Calculated properties

[LDA] ordered AlAs0.75P0.25 (P-43m) (remark: doubtful: it includes the strain energy of another functional's geometry): energy relative to the composition-weighted average of AlAs and AlP in their F-43m forms = 4.849 meV/atom
[LDA] ordered AlAs0.5P0.5 (P-4m2): energy relative to the composition-weighted average of AlAs and AlP in their F-43m forms = 5.505 meV/atom